First-principles data

At the TM level, the CuYSi (11-20) surface (space group P-6m2) (16.3-Å-thick slab) shows a calculated Eg of 0.00 eV.

According to DFT (LDA), PuRu (space group Pm-3m) has a calculated Eg of 0.00 eV.

At the hybrid DFT (HSE06) level, Al8AuAgNi2Sr4 (space group Cm) shows a calculated Eg of 0.00 eV.

According to HSE03+SOC, the Tl2Na3Br5 (100) surface (space group C2/m) (12.6-Å-thick slab) has a calculated Eg of 3.69 eV.

According to revTPSS, Mo2SSe3 (space group Pm) has a calculated Eg of 0.00 eV.

According to M06-SX, Mg6Si2SO (space group C2/m) has a calculated Eg of 0.45 eV.

According to hybrid DFT (HSE06), the Pt3Mo (100) surface (space group I4/mmm) (7.7-Å-thick slab) has a calculated Eg of 0.00 eV.

According to DFT-PBEsol, the PtScMg (001) surface (space group Pnma) (16.5-Å-thick slab) has a calculated Eg of 0.00 eV.